DFT results

| Compound | Case | Theory | Remark | Lattice thermal conductivity at 300 K (with only the defect's force-constant change) [W/(m K)] |
|---|---|---|---|---|
| 4H-carborundum | Cu_{C}, 4H polytype, C k site, charge state +3, Cu relaxed off-site, free-carrier scattering neglected, defect concentration 1×10²⁰ cm⁻³, directionally averaged | r2SCAN + T-matrix and Boltzmann transport | this method missed its lab check on dopants that give free carriers; the defect's scattering is probably a little low; may not be converged in the phonon mesh | 184 |